Computed values

tetragonal Hf2Ir9Zr (space group No. 123), Hf-site Ta (TaHf), 1 in 4 by PET-OMat-S (machine-learned potential) => substitution energy E_sub 0.35 eV
rhombohedral F6MnPt(10-10) (space group No. 148), 7.6 Å film by hybrid DFT (HSE06) (remark: not the ground state) => total magnetic moment per atom 0.53 μ_B/atom
cubic F6FeY(110) (space group No. 225), 8.7 Å film by r2SCAN+rVV10 => electron work function 6.55 eV
orthorhombic Co3Mn2Si(010) (space group No. 65), 11.9 Å film by HISS => calculated E_gap 0.00 eV
orthorhombic Al2NiTi(001) (space group No. 63), 9.4 Å film by DFT (r2SCAN) => E_surf 2.34 J/m2
Mg8In (space group I4/mmm), neutral B interstitial, 27-atom cell, Mg-rich by OFR2 (remark: doubtful: it includes the strain energy of another functional's geometry) => defect formation enthalpy ΔH_f 0.93 eV
hexagonal AlC2Mn4Sn (space group No. 187), neutral Al vacancy (VAl), 32-atom cell, from the pure elements by DFT (PBEsol) (remark: not the ground state) => defect formation enthalpy ΔH_f 2.40 eV
tetragonal As2BaCrCu(100) (space group No. 119), 8.1 Å film by MVS => calculated E_gap 0.00 eV
Ta3W4Mo (space group P4/mmm) by DFT (PBEsol) => elastic constant C33 456.7 GPa, elastic constant C44 101.0 GPa, Hill-averaged Poisson ratio 0.321, aggregate compressional wave velocity V_P 4.909 km/s, S-wave velocity of the polycrystalline material 2.519 km/s, Debye temperature from elastic constants 331.6 K
monoclinic MoRuSi3VZr3 (space group No. 6) by DFT (r2SCAN) => E_form -0.81 eV/atom
trigonal As4TiZr3 (space group No. 156) by SG4 => near-Fermi-level density of states (DOS, window half-width ≈ 0.4 eV) 0.376 states/eV per atom
hexagonal Ir3LaNi2 (space group No. 191), neutral La vacancy (VLa), 36-atom cell, from the pure elements by PET-OMat-S (machine-learned potential) => defect formation enthalpy ΔH_f 6.12 eV
Zr4RhGa (space group I422), (100) surface, 6.6 Å film by PET-OMat-S (machine-learned potential) => E_surf 1.67 J/m2
orthorhombic Cd4HgS4Se (space group No. 44) by PET-MAD-S 1.6 (machine-learned potential) (remark: without LO-TO splitting) => maximum zone-center phonon frequency (no LO-TO splitting) 282 cm^-1
tetragonal yttrium tetraboride(101) (space group No. 127), 5.2 Å film by HSE12s (remark: doubtful: it includes the strain energy of another functional's geometry) => E_surf 2.50 J/m2
Ca2Pt4Zn3Ga (space group P-4m2), neutral Ca vacancy, 30-atom cell by hybrid DFT (HSE06) => near-Fermi-level density of states (DOS, window half-width ≈ 0.4 eV) 0.261 states/eV per atom